TiS3 (space group P2_1/m, no. 11) / r²SCAN+rVV10 / single-axis rms displacement u_rms (Ti, 0 K): 0.042 Å / single-axis rms displacement u_rms (S, 0 K): 0.052 Å
PbCs (space group I4_1/acd, no. 142) / DFT-r2SCAN / single-axis rms displacement u_rms (Cs, 0 K): 0.056 Å / single-axis rms displacement u_rms (Pb, 0 K): 0.045 Å
B2 RhMg / DFT-r2SCAN / single-axis rms displacement u_rms (Mg, 0 K): 0.053 Å / single-axis rms displacement u_rms (Rh, 0 K): 0.038 Å
calcite-type CoCO3 / r²SCAN+U / single-axis rms displacement u_rms (Co, 0 K): 0.040 Å / single-axis rms displacement u_rms (C, 0 K): 0.048 Å / single-axis rms displacement u_rms (O, 0 K): 0.055 Å
PtMgCa2O6 (space group P2_1/c, no. 14) / DFT-r2SCAN / single-axis rms displacement u_rms (Ca, 0 K): 0.049 Å / single-axis rms displacement u_rms (Mg, 0 K): 0.049 Å / single-axis rms displacement u_rms (Pt, 0 K): 0.026 Å / single-axis rms displacement u_rms (O, 0 K): 0.057 Å
Dy2CdTe4 (space group Fd-3m) / r²SCAN+rVV10 / single-axis rms displacement u_rms (Dy, 0 K): 0.039 Å / single-axis rms displacement u_rms (Cd, 0 K): 0.046 Å / single-axis rms displacement u_rms (Te, 0 K): 0.041 Å
ZnSrAs2O7 (space group P2_1/c, no. 14) / DFT-r2SCAN / single-axis rms displacement u_rms (Sr, 0 K): 0.043 Å / single-axis rms displacement u_rms (Zn, 0 K): 0.043 Å / single-axis rms displacement u_rms (As, 0 K): 0.036 Å / single-axis rms displacement u_rms (O, 0 K): 0.060 Å
NbFeO4 (space group C2/m, no. 12) / r²SCAN+U / single-axis rms displacement u_rms (Fe, 0 K): 0.039 Å / single-axis rms displacement u_rms (Nb, 0 K): 0.031 Å / single-axis rms displacement u_rms (O, 0 K): 0.058 Å
Ir7Ni (space group Fm-3m, no. 225) / DFT-r2SCAN / single-axis rms displacement u_rms (Ni, 0 K): 0.040 Å / single-axis rms displacement u_rms (Ir, 0 K): 0.026 Å
Sc2Ba2O5 (space group P4/mmm, no. 123) / DFT-r2SCAN / single-axis rms displacement u_rms (Ba, 0 K): 0.039 Å / single-axis rms displacement u_rms (Sc, 0 K): 0.040 Å / single-axis rms displacement u_rms (O, 0 K): 0.065 Å
GaAsO4 (space group I4_1md, no. 109) / DFT-r2SCAN / single-axis rms displacement u_rms (Ga, 0 K): 0.035 Å / single-axis rms displacement u_rms (As, 0 K): 0.032 Å / single-axis rms displacement u_rms (O, 0 K): 0.050 Å
antiperovskite Ti3InC (space group Pm-3m) / DFT-r2SCAN / single-axis rms displacement u_rms (Ti, 0 K): 0.042 Å / single-axis rms displacement u_rms (In, 0 K): 0.035 Å / single-axis rms displacement u_rms (C, 0 K): 0.053 Å
BiMgIrO6 (space group P-31c) / DFT-r2SCAN / single-axis rms displacement u_rms (Bi, 0 K): 0.030 Å / single-axis rms displacement u_rms (Mg, 0 K): 0.055 Å / single-axis rms displacement u_rms (Ir, 0 K): 0.026 Å / single-axis rms displacement u_rms (O, 0 K): 0.054 Å
W2AgYO8 (space group P2/c, no. 13) / DFT-r2SCAN / single-axis rms displacement u_rms (Ag, 0 K): 0.044 Å / single-axis rms displacement u_rms (Y, 0 K): 0.039 Å / single-axis rms displacement u_rms (W, 0 K): 0.030 Å / single-axis rms displacement u_rms (O, 0 K): 0.059 Å
AgLaBaSe2S (space group Cmcm, no. 63) / r²SCAN+rVV10 / single-axis rms displacement u_rms (Ag, 0 K): 0.046 Å / single-axis rms displacement u_rms (Ba, 0 K): 0.042 Å / single-axis rms displacement u_rms (La, 0 K): 0.036 Å / single-axis rms displacement u_rms (Se, 0 K): 0.044 Å / single-axis rms displacement u_rms (S, 0 K): 0.052 Å
Li5Sn2 (space group R-3m) / DFT-r2SCAN / single-axis rms displacement u_rms (Li, 0 K): 0.098 Å / single-axis rms displacement u_rms (Sn, 0 K): 0.044 Å